First-principles data

AlMeCl2 adsorbed on amorphous Al2O3 with 7.2 OH per nm², non-dissociative adsorption, θ = 0.90 nm⁻² by r2SCAN+rVV10 (remark: one small patch, and a learned potential made the glass; the surface is metastable, as it has a lower form) -> net Bader charge of the adsorbate 0.05 e, vacuum level shift ΔE_vac due to adsorption 0.53 eV
atomic H adsorbed on Al/Ni-terminated NiAl(110) precovered with 6.4 Al(CH3) per nm², in-plane cell area 0.94 nm² by rev-vdW-DF2 -> net Bader charge of the adsorbate -0.34 e, ΔΦ (after minus before adsorption) -0.01 eV, highest-frequency harmonic mode of the adsorbate 1125 cm-1
adsorbed SiHCl3 on 4H-SiC(0001):OH with every surface Si site bearing one OH, non-dissociative adsorption, θ = 1.02 nm⁻² by r2SCAN+rVV10 (remark: an idealized termination) -> net Bader charge of the adsorbate 0.02 e, vacuum level shift ΔE_vac due to adsorption -0.30 eV
RuO on I/Ru(0001) at an I precoverage of 5.9 atoms/nm², in-plane cell area 1.02 nm² by rev-vdW-DF2 -> net Bader charge of the adsorbate -0.35 e, ΔΦ (after minus before adsorption) 0.14 eV, highest-frequency harmonic mode of the adsorbate 609 cm-1